Calculated properties

CuCd2GaTe4 in I-4; r²SCAN; electron effective mass: 0.07 m_0